Calculated properties

| crystal | symmetry | theory | electric field gradient V_zz at Ti [×10²¹ V/m²] | EFG asymmetry parameter η at the Ti site | magnitude of the Ti quadrupole coupling constant [MHz] | highest pure quadrupole resonance frequency of titanium [MHz] |
|---|---|---|---|---|---|---|
| TiV3 | P4/nmm | r²SCAN | -0.09 | 0.62 | 0.517 | 0.106 |